First-principles data

Within r²SCAN+rVV10, Cs2Cr2USe6 [C2/m] is found to have an E_form of -1.25 eV atom⁻¹.

Within r²SCAN+U, KFeMo2O8 [P-3m1] is found to have a valence-band hole effective mass within the ab plane of 3.9 m₀.

BaMgAlSi2 [I-4m2] was studied in DFT (r2SCAN), where its imaginary part of the interband dielectric function at 3 eV equals 18 and its imaginary part of the interband dielectric function at 5 eV equals 7.3.

sodium nickel carbonophosphate [P21/m] was studied in r²SCAN+U, where its valence-band separation Ev1 − Ev2 within the VBM spin channel equals 0.00 eV.

Within hybrid DFT (HSE06), Sr3BiGaO6 [P21/c] is found to have a theoretical band gap Eg of 3.47 eV.

Within DFT (r2SCAN), Hf2ZrZn9 [R-3m] (remark: metallic, and in good metals electrons carry most of the heat) is found to have a ratio of bulk modulus to shear modulus of 1.93, a longitudinal elastic wave velocity (vl) of 4.69 km s⁻¹, a shear wave velocity of 2.60 km s⁻¹, a Debye velocity of 2.90 km s⁻¹, a TD of 345 K and a theoretical minimum κL of 0.88 W/(m·K).

Within r²SCAN+U, SmMn2O5 [Pbam] is found to have a nearest-neighbour Mn–O distance of 1.87 Å and a nearest-neighbour Sm–O distance of 2.36 Å.

Within DFT (r2SCAN), MgNbNi2 [P4/mmm] is found to have a size of the Nb NMR quadrupolar coupling CQ of 16.1 MHz, a position of the highest-frequency peak in the niobium NQR spectrum of 2.68 MHz, an electric field gradient Vzz at Ni of -0.16 ×10²¹ V/m², an asymmetry parameter η of the Ni EFG tensor of 0.00, a size of the Ni NMR quadrupolar coupling CQ of 0.646 MHz and a position of the highest-frequency peak in the nickel NQR spectrum of 0.323 MHz.

V6FeCo [Pm-3] was studied in DFT (r2SCAN), where its reflectance at 450 nm equals 64 %, its reflectance at 550 nm equals 69 %, its reflectance at 633 nm equals 69 % and its reflectance at 650 nm equals 70 %.

Within DFT (r2SCAN), LiY3SiS7 [P63] is found to have an electron band mass of 0.90 m₀.

FePt2Cu3 [Fddd] was studied in DFT (r2SCAN), where its spontaneous magnetization equals 0.52 T and its spin polarization at the Fermi level equals -38 %.

Ti2NbGa3 [Cmmm] was studied in DFT (r2SCAN), where its average Bader charge of Ti equals 1.03 e, its average Bader charge of Nb equals 0.38 e and its average Bader charge of Ga equals -0.81 e.

Within r²SCAN+U, MgZnNiMnTi4O12 [P1] is found to have a mean Ni spin magnetic moment including the spin polarization it induces of 2 Bohr magnetons and a mean Mn spin magnetic moment including the spin polarization it induces of 5 Bohr magnetons.

Within DFT (r2SCAN), ZrPtZnIn [F-43m] is found to have a reflectance at 450 nm of 48 %, a reflectance at 550 nm of 47 %, a reflectance at 633 nm of 45 % and a reflectance at 650 nm of 48 %.

Within r²SCAN shifted to the HSE06 gap, NaBeH3 [P21/c] is found to have an energy at which direct absorption first reaches 1 per micrometre of 6.04 eV, a theoretical optical absorption onset relative to Eg of 0.15 eV, an energy at which direct absorption first reaches 10 per micrometre of 6.15 eV, a direct-transition absorption coefficient α(589 nm) of 0.00 per μm and an ideal solar cell efficiency for a 0.5 μm thick absorber with direct absorption only of 0.0 %.

Within DFT (r2SCAN), CaCu6Sn2 [P4/mmm] is found to have a single-crystal elastic constant C11 of 155 GPa, a single-crystal elastic constant C12 of 27.5 GPa, a single-crystal elastic constant C13 of 64.6 GPa, a single-crystal elastic constant C33 of 150 GPa, a single-crystal elastic constant C44 of 41.7 GPa and a single-crystal elastic constant C66 of 9.1 GPa.